Simulation summary

amorphous HfO$_2$ film surface with an areal OH density of 6.7/nm², tetrakis(dimethylamido)hafnium adsorbed on a full inhibitor layer of 1-octanethiol (bound by OctSH + OH* → C8H17S* + H2O; 4.2 per nm²), less one molecule per cell,, 1.19 nm² cell | rev-vdW-DF2//r²SCAN+rVV10 (remark: not checked against measurements; one patch of a glass that a learned potential made) | molecular adsorption energy (negative if bound): -0.70 eV